DFT results

Q: What does DFT (r2SCAN) give for FeSI (space group I212121)?
A: The density is 3.73 g/cm³ and the cohesive energy is 3.32 eV/atom.

Q: What does DFT (r2SCAN) give for body-centered orthorhombic beryllium dihydride?
A: The density is 0.78 g/cm³ and the energy above competing phases is -90 meV/atom.
In experiments on BeH2 (amorphous), the density is 0.65 g/cm³ (298 K).

Task: estimate the r2SCAN+rVV10 result for RbTl3Te4 (space group I422).
Answer: density 7.29 g/cm³, energy above competing phases 14 meV/atom and cohesive energy 2.71 eV/atom

Q: What does DFT (r2SCAN) give for Mo7O(P2O7)6 (space group Cm)?
A: The density is 3.41 g/cm³, the energy above competing phases is 29 meV/atom, the cohesive energy is 5.46 eV/atom and the states at Fermi level is 0.17 per eV per atom.

Task: estimate the PBE+U result for La2NiO4 (space group I4/mmm).
Answer: density 6.86 g/cm³
Experimentally, La2NiO4 (Fmmm) has a density of 7.02 g/cm³ (powder, 298 K, from literature cell parameters, X-ray density).

Task: estimate the DFT (r2SCAN) result for LiYSn (space group P63/mmc).
Answer: density 5.10 g/cm³, energy above competing phases 65 meV/atom, cohesive energy 3.69 eV/atom and states at Fermi level 0.33 per eV per atom

Task: estimate the r2SCAN+U result for CoCl2 (space group Fd-3m).
Answer: density 3.35 g/cm³ and energy above competing phases 12 meV/atom
Experiment gives CoCl2 (hexagonal, R-3m) a density of 3.356 g/cm³ (298 K).

Task: estimate the DFT (r2SCAN) result for Eu2YAgSe4 (space group Cmmm).
Answer: density 6.35 g/cm³, energy above competing phases 44 meV/atom, cohesive energy 4.52 eV/atom and states at Fermi level 0.10 per eV per atom

Task: estimate the DFT (r2SCAN) result for LiEuCl3 (space group Cmcm).
Answer: density 3.98 g/cm³, energy above competing phases 10 meV/atom and cohesive energy 4.00 eV/atom

Task: estimate the DFT (r2SCAN) result for Sc4NiPt6Ga6 (space group Im-3m).
Answer: density 11.09 g/cm³, energy above competing phases 37 meV/atom, cohesive energy 5.23 eV/atom and states at Fermi level 0.28 per eV per atom

Task: estimate the DFT (r2SCAN) result for ZrNi2P2 (space group I4/mmm).
Answer: density 6.97 g/cm³, energy above competing phases 101 meV/atom, cohesive energy 5.26 eV/atom and states at Fermi level 0.30 per eV per atom

Task: estimate the DFT (r2SCAN) result for Nb2Ni2In (space group P4/mbm).
Answer: density 8.99 g/cm³, energy above competing phases 24 meV/atom, cohesive energy 5.09 eV/atom and states at Fermi level 0.71 per eV per atom